First-principles data

crystal	space group	theory	vibrational free energy (50 K) [meV/atom]	vibrational free energy (100 K) [meV/atom]	vibrational free energy (200 K) [meV/atom]	vibrational free energy (298 K) [meV/atom]	vibrational free energy (600 K) [meV/atom]	vibrational free energy (1000 K) [meV/atom]
double perovskite NaCa2IO6	-	r²SCAN	66	65	56	40	-47	-216
Sm3TaO7	C2221	r²SCAN	59	57	45	26	-71	-255
YAgTe2	P-42_1m, tetragonal	r2SCAN+rVV10	17	9	-22	-65	-240	-533
LuY7O12	I2_12_12_1, orthorhombic	r²SCAN	59	58	49	32	-57	-231
MgCd2O3	Cc, monoclinic	r²SCAN	56	53	40	19	-83	-275
Ba3Fe2O5Te	P4/mmm, tetragonal	r²SCAN	43	40	24	-1	-119	-334
TiWO4	P2/m, monoclinic	r2SCAN+U	68	67	59	44	-39	-204
Hf3N4 (hafnium(IV) nitride)	C2/m, monoclinic	r²SCAN	67	66	56	38	-50	-222
spodiosite-type Ca2(AsO4)Cl	-	r²SCAN	62	60	49	29	-67	-250
Na3Ca3AlP4	P6_3mc, hexagonal	r²SCAN	37	34	18	-8	-130	-350
CeH2CP2O6	C2/m, monoclinic	r2SCAN+U	128	127	120	107	42	-92
ErNiGa2	Cmcm, orthorhombic	r²SCAN	27	23	3	-29	-170	-417
MgCd3Se4	P-43m, cubic	r2SCAN+rVV10	25	18	-7	-44	-199	-466
Ag3PdF7	Cm, monoclinic	r²SCAN	40	35	16	-14	-144	-375
Ti8GeSi7	P-1, triclinic	r²SCAN	53	52	43	26	-66	-245
YVO3	P63cm	r2SCAN+U	63	62	54	39	-45	-212
zinc-blende boron phosphide	-	r²SCAN	102	102	99	92	41	-77
K5Te3	I4/m, tetragonal	r2SCAN+rVV10	15	7	-25	-68	-247	-544
Fe2Sc2O7	Fd-3m, cubic	r2SCAN+U	62	61	52	36	-51	-223
YCuAl	P-62m, hexagonal	r²SCAN	31	28	10	-19	-150	-383
BiCdO3	R3, rhombohedral	r²SCAN	48	45	31	8	-104	-308
CaAlSiH	P3m1, trigonal	r²SCAN	77	76	65	48	-41	-212
AgAlSnTe4	I-4	r2SCAN+rVV10	22	14	-15	-55	-221	-502
Sc3MgN	Pm-3m, cubic	r²SCAN	46	45	34	13	-90	-285
L12 MnPt3	Pm-3m, cubic	r²SCAN	25	21	-1	-34	-180	-432
Rb5LiNiSi2O8	C2/c, monoclinic	r2SCAN+U	63	59	44	20	-88	-287
Cu3PtO6	R3, rhombohedral	r²SCAN	66	65	57	42	-41	-206
B33 nitinol	Cmcm, orthorhombic	r²SCAN	36	34	19	-6	-125	-342
Bi2(SO4)3 (bismuth sulfate)	C2/c, monoclinic	r²SCAN	88	86	74	56	-31	-197
Tb2Cu(SO4)2(TeO3)2	P-1, triclinic	r²SCAN	79	77	66	49	-37	-205
Mn5O8	C2/m	r2SCAN+U	74	73	67	54	-19	-172
K2ZrO3 (potassium zirconate)	Pnma, orthorhombic	r²SCAN	50	47	32	9	-102	-307